DFT results

According to r2SCAN meta-GGA, tetragonal Sr2Pt3ZnAs4 (space group P-4m2, No. 115) has a CIELAB lightness L* of 69, a CIE 1976 a* coordinate of 6, a b* of 3 and a CIE 1976 a,b chroma of 7.
At the r2SCAN meta-GGA level, tetragonal TiPd8 (space group I4/mmm, No. 139) shows a per-atom electron population of the occupied Ti(3d) states of 2.6, an occupied Ti 3d band centre relative to E_F of -2.59 eV, a per-atom electron population of the occupied Pd(4d) states of 9.3 and an occupied Pd 4d band centre relative to E_F of -2.74 eV.
At the HSE06 hybrid DFT level, tetragonal CoAsO4 (space group I41md, No. 109) shows a calculated electronic band gap of 3.26 eV.
At the r2SCAN+rVV10 level, monoclinic RbRaNbS4 (space group P21/m, No. 11) shows an electric field gradient V_zz at Nb of -3.83 ×10²¹ V/m², an asymmetry parameter η of the Nb EFG tensor of 0.04, a magnitude of the Nb quadrupole coupling constant of 29.6 MHz and a highest-frequency Nb NQR line of 4.93 MHz.